Computed values

When a (010) slab of SnAg<sub>2</sub>SSe<sub>2</sub> (Cmc2<sub>1</sub>) (7.2 Å thick) is calculated with GGA-PBEsol, the electron affinity is 4.7 eV.

When a (001) slab of InAg<sub>8</sub> (I4/mmm) (6.2 Å thick) is calculated with HSEsol, the calculated band gap is 0.0 eV.

When NiSiSe (Pca2<sub>1</sub>) is calculated with GGA-PBEsol, the shear modulus (Hill average) is 78.02 GPa, the Young's modulus (Hill average) is 195.5 GPa, the Poisson's ratio (Hill average) is 0.253, the longitudinal speed of sound in a polycrystal is 6.198 km/s, the transverse speed of sound in a polycrystal is 3.565 km/s and the elastic Debye temperature is 478.5 K.

In the lab, undoped SnTe (NaCl type, Fm-3m) shows a band gap of 0.18 eV (300 K). When a S dopant on a Te site in rocksalt tin telluride (Fm-3m) (3.7% S substitution) is calculated with r²SCAN, the calculated widest gap near the Fermi level is 0.439 eV.

When a (10-10) slab of SnAgCl<sub>3</sub> (R-3) (4.1 Å thick) is calculated with HSE, the mean distance to the nearest neighbour is 2.529 Å, the distance between the film's outermost nuclei is 3.422 Å and the shortest distance between two atoms is 2.463 Å.

We ran r2SCAN+D3(BJ)+SOC on a (010) slab of Sn<sub>2</sub>Au<sub>2</sub>CuAg (Cmme) (13.3 Å thick) (remark: doubtful: it includes the strain energy of another functional's geometry) and found that its surface energy is 1.1 J/m2.

We ran r²SCAN on a (11-20) slab of GaPt<sub>2</sub>Mg<sub>4</sub>Ge (P-6m2) (4.4 Å thick) and found that its surface energy is 1.1 J/m2.

We ran TM on a (11-20) slab of Al<sub>3</sub>GaP<sub>3</sub>As (P3m1) (5.8 Å thick) (remark: doubtful: it includes the strain energy of another functional's geometry) and found that its surface energy is 0.9 J/m2.